{"formula": "gas-phase metathesis of Nb(CH₃)₃Cl₂ with SiH₃N(CH₃)₂ to form Nb(N(CH₃)₂)(CH₃)₃Cl and SiH₃Cl", "xc": "ωB97X-D3(BJ)", "Nb–Cl bond distance (reacting bond, first reactant) [Å]": 2.32, "Mayer's bond order for the reacting niobium-chlorine bond in the first-listed reactant": 1.15, "Hirshfeld charge of Nb in the first reactant [e]": 0.79, "separation between the Si and N atoms of the second reactant's reacting bond [Å]": 1.72, "Mayer bond order (MBO) of the reactive Si–N bond in the second reactant": 1.11, "q(Si) (Hirshfeld, second reactant) [e]": 0.34}
{"formula": "NbCl₅ + SiHCl → Nb(SiHCl₂)Cl₄ (insertion, gas phase)", "xc": "ωB97X-D3(BJ)", "Nb–Cl bond distance (reacting bond, first reactant) [Å]": 2.30, "Mayer's bond order for the reacting niobium-chlorine bond in the first-listed reactant": 1.13, "Hirshfeld charge of Nb in the first reactant [e]": 0.74}